[r2SCAN+rVV10] orthorhombic Au2GaInTe4 (I222, orthorhombic), temperature: 300: lattice thermal conductivity in its best direction at 300 K by the Boltzmann equation in r2SCAN = 1.51 W/(m K), mean lattice thermal conductivity with one isotope of each element at 300 K by the Boltzmann equation in r2SCAN = 1.21 W/(m K), share of the heat-carrying phonons' scattering that is by four-phonon collisions at 300 K by the Boltzmann equation in r2SCAN = 18.5 %, free path beyond which half of the heat is carried at 300 K by the Boltzmann equation in r2SCAN = 46.6 nm, lattice thermal conductivity along a at 300 K by the Boltzmann equation in r2SCAN = 1.51 W/(m K), lattice thermal conductivity along b at 300 K by the Boltzmann equation in r2SCAN = 0.60 W/(m K)
[r2SCAN] HfSnO4 (P2/c), temperature: 300, grain: 20: lattice thermal conductivity in its best direction at 300 K by the Boltzmann equation in r2SCAN = 19.13 W/(m K), mean lattice thermal conductivity with one isotope of each element at 300 K by the Boltzmann equation in r2SCAN = 16.84 W/(m K), share of the heat-carrying phonons' scattering that is by four-phonon collisions at 300 K by the Boltzmann equation in r2SCAN = 2.7 %, free path beyond which half of the heat is carried at 300 K by the Boltzmann equation in r2SCAN = 82.7 nm, lattice thermal conductivity along a at 300 K by the Boltzmann equation in r2SCAN = 17.92 W/(m K), lattice thermal conductivity along b at 300 K by the Boltzmann equation in r2SCAN = 13.14 W/(m K)
[r2SCAN] cubic AlB3N4 (P-43m, cubic), temperature: 300: lattice thermal conductivity in its best direction at 300 K by the Boltzmann equation in r2SCAN = 127.16 W/(m K), mean lattice thermal conductivity with one isotope of each element at 300 K by the Boltzmann equation in r2SCAN = 134.45 W/(m K), share of the heat-carrying phonons' scattering that is by four-phonon collisions at 300 K by the Boltzmann equation in r2SCAN = 1.4 %, free path beyond which half of the heat is carried at 300 K by the Boltzmann equation in r2SCAN = 108.7 nm, lattice thermal conductivity along a at 300 K by the Boltzmann equation in r2SCAN = 127.16 W/(m K), lattice thermal conductivity along b at 300 K by the Boltzmann equation in r2SCAN = 127.16 W/(m K)
[r2SCAN+rVV10] triclinic GeIr4LaSb9Sn2 (P1, triclinic), temperature: 300: lattice thermal conductivity in its best direction at 300 K by the Boltzmann equation in r2SCAN = 3.16 W/(m K), mean lattice thermal conductivity with one isotope of each element at 300 K by the Boltzmann equation in r2SCAN = 3.02 W/(m K), share of the heat-carrying phonons' scattering that is by four-phonon collisions at 300 K by the Boltzmann equation in r2SCAN = 13.3 %, free path beyond which half of the heat is carried at 300 K by the Boltzmann equation in r2SCAN = 62.5 nm, lattice thermal conductivity along a at 300 K by the Boltzmann equation in r2SCAN = 2.86 W/(m K), lattice thermal conductivity along b at 300 K by the Boltzmann equation in r2SCAN = 2.97 W/(m K)
[r2SCAN] orthorhombic CdCs2GaSe4Tl (P212121, orthorhombic), temperature: 300: lattice thermal conductivity in its best direction at 300 K by the Boltzmann equation in r2SCAN = 0.34 W/(m K), mean lattice thermal conductivity with one isotope of each element at 300 K by the Boltzmann equation in r2SCAN = 0.24 W/(m K), share of the heat-carrying phonons' scattering that is by four-phonon collisions at 300 K by the Boltzmann equation in r2SCAN = 15.0 %, free path beyond which half of the heat is carried at 300 K by the Boltzmann equation in r2SCAN = 5.1 nm, lattice thermal conductivity along a at 300 K by the Boltzmann equation in r2SCAN = 0.19 W/(m K), lattice thermal conductivity along b at 300 K by the Boltzmann equation in r2SCAN = 0.34 W/(m K)
[r2SCAN+rVV10] triclinic Br7I3Li2O8W4 (P-1, triclinic), temperature: 300: lattice thermal conductivity in its best direction at 300 K by the Boltzmann equation in r2SCAN = 3.95 W/(m K), mean lattice thermal conductivity with one isotope of each element at 300 K by the Boltzmann equation in r2SCAN = 2.23 W/(m K), share of the heat-carrying phonons' scattering that is by four-phonon collisions at 300 K by the Boltzmann equation in r2SCAN = 19.0 %, free path beyond which half of the heat is carried at 300 K by the Boltzmann equation in r2SCAN = 5.6 nm
[r2SCAN] CdZnTeS (P3m1), temperature: 300: lattice thermal conductivity in its best direction at 300 K by the Boltzmann equation in r2SCAN = 11.38 W/(m K), mean lattice thermal conductivity with one isotope of each element at 300 K by the Boltzmann equation in r2SCAN = 10.98 W/(m K), share of the heat-carrying phonons' scattering that is by four-phonon collisions at 300 K by the Boltzmann equation in r2SCAN = 22.8 %, free path beyond which half of the heat is carried at 300 K by the Boltzmann equation in r2SCAN = 151.0 nm, lattice thermal conductivity along a at 300 K by the Boltzmann equation in r2SCAN = 11.38 W/(m K), lattice thermal conductivity along b at 300 K by the Boltzmann equation in r2SCAN = 11.38 W/(m K)
[r2SCAN] tetragonal AlC2P (I-42d, tetragonal), temperature: 300, grain: 20: lattice thermal conductivity in its best direction at 300 K by the Boltzmann equation in r2SCAN = 239.89 W/(m K), mean lattice thermal conductivity with one isotope of each element at 300 K by the Boltzmann equation in r2SCAN = 233.87 W/(m K), share of the heat-carrying phonons' scattering that is by four-phonon collisions at 300 K by the Boltzmann equation in r2SCAN = 1.0 %, free path beyond which half of the heat is carried at 300 K by the Boltzmann equation in r2SCAN = 348.8 nm, lattice thermal conductivity along a at 300 K by the Boltzmann equation in r2SCAN = 239.89 W/(m K), lattice thermal conductivity along b at 300 K by the Boltzmann equation in r2SCAN = 239.89 W/(m K)
[r2SCAN+rVV10] Mg4ZnSe5 (R3m): lattice thermal conductivity in its best direction at 300 K by the Boltzmann equation in r2SCAN = 15.03 W/(m K)
[r2SCAN] AgGaSi2As4 (I-4), temperature: 300, grain: 50: lattice thermal conductivity in its best direction at 300 K by the Boltzmann equation in r2SCAN = 11.21 W/(m K), mean lattice thermal conductivity with one isotope of each element at 300 K by the Boltzmann equation in r2SCAN = 10.45 W/(m K), share of the heat-carrying phonons' scattering that is by four-phonon collisions at 300 K by the Boltzmann equation in r2SCAN = 13.3 %, free path beyond which half of the heat is carried at 300 K by the Boltzmann equation in r2SCAN = 201.3 nm, lattice thermal conductivity along a at 300 K by the Boltzmann equation in r2SCAN = 11.21 W/(m K), lattice thermal conductivity along b at 300 K by the Boltzmann equation in r2SCAN = 11.21 W/(m K)
[r2SCAN+rVV10] tetragonal Cs2HgSnTe4 (P4/nbm, tetragonal): lattice thermal conductivity in its best direction at 300 K by the Boltzmann equation in r2SCAN = 0.83 W/(m K)
[r2SCAN] KNbO2 (P63/mmc), temperature: 300: lattice thermal conductivity in its best direction at 300 K by the Boltzmann equation in r2SCAN = 35.86 W/(m K), mean lattice thermal conductivity with one isotope of each element at 300 K by the Boltzmann equation in r2SCAN = 27.73 W/(m K), share of the heat-carrying phonons' scattering that is by four-phonon collisions at 300 K by the Boltzmann equation in r2SCAN = 10.0 %, free path beyond which half of the heat is carried at 300 K by the Boltzmann equation in r2SCAN = 30.1 nm, lattice thermal conductivity along a at 300 K by the Boltzmann equation in r2SCAN = 35.86 W/(m K), lattice thermal conductivity along b at 300 K by the Boltzmann equation in r2SCAN = 35.86 W/(m K)